CaPt5P [P4/mmm] by r2SCAN meta-GGA → imaginary dielectric function ε_2 (interband only) at 3 eV 17, imaginary dielectric function ε_2 (interband only) at 5 eV 8.0